DFT results

When the Mo<sub>Si</sub> defect (12-fold site) in titanium disilicide (space group C2/c, monoclinic) (1 of 20 replaced) is calculated with SCAN+rVV10, the density of states within about 0.4 eV of the Fermi energy is 0.357 states/eV per atom.

We ran HSE06 on the Mg<sub>Ag</sub> defect in ScAgZn<sub>2</sub> (space group F-43m, cubic) (1 of 8 replaced) and found that its density of states within about 0.4 eV of the Fermi energy is 0.325 states/eV per atom.

We ran r²SCAN on a two-dimensional structure of Ti<sub>2</sub>MnTe<sub>6</sub> and found that its density of states within about 0.4 eV of the Fermi energy is 0.389 states/eV per atom, its spin polarization ratio near the Fermi energy is 42.78 % and its largest single-site spin moment (m<sub>max</sub>) is 3.611 μB.

When the Sb<sub>Pt</sub> defect in 1T-platinum diselenide (1 of 9 replaced) is calculated with HSE06+D3(BJ), the density of states within about 0.4 eV of the Fermi energy is 0.196 states/eV per atom.

When a neutral Sc vacancy in a sheet of ScTe3 (32-atom cell) is calculated with r²SCAN (remark: doubtful), the density of states within about 0.4 eV of the Fermi energy is 0.401 states/eV per atom.

When Nb<sub>2</sub>Pt<sub>3</sub> (space group Fmmm, orthorhombic) is calculated with r²SCAN, the density of states within about 0.4 eV of the Fermi energy is 0.580 states/eV per atom.

When Mg<sub>2</sub>Hf<sub>2</sub>Zn<sub>3</sub>Cd (space group Fmmm, orthorhombic) is calculated with BLYP, the density of states within about 0.4 eV of the Fermi energy is 0.418 states/eV per atom.

When the K<sub>Sc</sub> defect in AlB2-type scandium diboride (1 of 8 replaced) is calculated with GGA-PBEsol, the density of states within about 0.4 eV of the Fermi energy is 0.309 states/eV per atom.

We ran vdW-DF2 on Ti<sub>3</sub>InN (space group Cmmm, orthorhombic) and found that its density of states within about 0.4 eV of the Fermi energy is 0.714 states/eV per atom.

When S substituting for P in In2PSb (space group P3m1) (1 in 9) is calculated with r²SCAN, the density of states within about 0.4 eV of the Fermi energy is 0.128 states/eV per atom.

When Co<sub>3</sub>CuAl<sub>4</sub> (space group P4/mmm, tetragonal) is calculated with r2SCAN+SOC, the density of states within about 0.4 eV of the Fermi energy is 0.379 states/eV per atom.

We ran GGA-PBEsol on the neutral Ge<sub>Zn</sub> defect (site 3 of 3) in Ir<sub>6</sub>Zn<sub>5</sub>Ge (space group Cmmm, orthorhombic) (36-atom supercell) and found that its density of states within about 0.4 eV of the Fermi energy is 0.356 states/eV per atom.